First-principles data

[PET-OMat-S (machine-learned potential)] W3Sn (Pm-3n): arithmetic mean of the Voigt and Reuss shear moduli = 90.99 GPa, VRH-averaged elastic modulus E = 241.6 GPa, C11 = 421.8 GPa, C12 = 139.7 GPa, C44 = 67.36 GPa, ν_VRH = 0.328
[PET-OMAD-S (machine-learned potential)] La6TiNbBi10 (P-31m), +0.5% biaxial strain in the (0001) plane: energy difference ΔE with respect to the unstrained lattice = 0.464 meV atom⁻¹, mean in-plane normal stress in the tension-positive convention = 0.507 GPa
[PET-OMat-S (machine-learned potential)] Sr2Hg2InGa5 (C2): lowest zone-centre optic mode frequency (negative when imaginary) = 28.31 cm-1
[SevenNet-l3i5 (machine-learned potential)] Ba3Al2In4 (C2/m), at 3 GPa: average volume per atom = 30 A^3/atom
[HISS] SbBS (R-3m), on the lattice of SbBSe: calculated VBM–CBM gap = 0.0 eV
[rVV10] CTe2 (carbon ditelluride) (Pbcn), at 1 GPa (remark: doubtful: the gap is so narrow that the bands may be inverted): electron effective mass = 0.48 m0
[rVV10] Cu2InGaSe2Te2 (C2) (remark: doubtful: it includes the strain energy of another functional's geometry): formation energy from the elements = -0.3 eV atom⁻¹
[r²SCAN+D3(BJ)] C28H16S2 (P21/c): lowest zone-centre optic mode frequency (negative when imaginary) = 14.89 cm-1
[DFT (PBEsol)] Co3Cu (Pmmn): DOS within ~0.4 eV of EF = 1.030 states/eV per atom, degree of spin polarisation around EF = -68.02 %, maximum local spin moment = 1.638 μB
[SOGGA] AlBiS (Cmc21), -3% biaxial strain in the (001) plane, other dimensions held: DOS within ~0.2 eV of EF = 0.125 states/eV per atom, mean in-plane normal stress in the tension-positive convention = -3.656 GPa
[r²SCAN+SOC] SnSi2 (P6/mmm) (remark: doubtful: it includes the strain energy of another functional's geometry): relative total energy (C2/m phase taken as zero) = 137.8 meV atom⁻¹
[DFT (PBEsol)] SrPtF6 (Fm-3m), +1.5% biaxial strain in the (001) plane (remark: doubtful): electron effective mass = 1.65 m0